{"compound": "L12 TiPd3", "space_group": "Pm-3m", "method": "DFT-r2SCAN", "density [g/cm³]": 10.25, "energy above competing phases [meV/atom]": -74, "states at Fermi level [per eV per atom]": 0.32}
{"compound": "disodium tetrachloropalladate", "space_group": "P4/mmm", "method": "DFT-r2SCAN", "density [g/cm³]": 2.91, "energy above competing phases [meV/atom]": 23}